PBEsol run on CdMgS₂ (space group Pmmn) (remark: without LO-TO splitting) finished: highest zone-center phonon frequency = 281 cm-1
PBEsol run on Cd₃Mg₂SSe₄ (space group Imm2) finished: volume = 27 Å³/atom
PBEsol+D3 run on LuCs₃BrCl₅ (space group P1) finished: mean electron effective mass = 0.42 m_e
r2SCAN run on ZnPb₂Cd₂Se₅ (space group R3m) finished: mean electron effective mass = 0.61 m_e
PBEsol run on ZnIr₂Zr (space group P4/mmm), -0.75% equibiaxial strain in (110) finished: density of states within about 0.2 eV of the Fermi level = 0.220 states/eV per atom, mean Fermi velocity = 5.736 10⁵ m/s, energy relative to the unstrained cell = 2.357 meV/atom, mean in-plane stress, positive in tension = -3.221 GPa
HLE17 run on Bi₂CoO₆ (space group P3̄1m), uniaxial [0001] strain of +2.4% finished: calculated band gap = 0.0 eV
HISS run on AgYAs (space group P6₃/mmc) finished: density of states within about 0.2 eV of the Fermi level = 0.476 states/eV per atom
PBEsol run on AlTa₃Zr₂ (space group Cmmm) finished: density of states within about 0.4 eV of the Fermi level = 1.145 states/eV per atom, shear modulus (Hill average) = 34.52 GPa, Young's modulus (Hill average) = 96.15 GPa, highest zone-centre vibration of the computed cell = 313.0 cm⁻¹, Poisson's ratio (Hill average) = 0.393, longitudinal speed of sound in a polycrystal = 4.181 km/s
PBE0 run on GaIn₅N₆ (space group C222) finished: calculated band gap = 1.3 eV
GAM run on MgCaGe (space group P6₃/mmc) (remark: doubtful: it relaxed to a cell whose proportions differ from the given one's by over 8%) finished: formation energy = -0.1 eV/atom
r2SCAN run on ZnC₄H₄O₄ (space group C2) (remark: without LO-TO splitting) finished: highest zone-center phonon frequency = 3106 cm-1
PBEsol run on B6N2P2SbAs (space group P1) finished: volume = 12 Å³/atom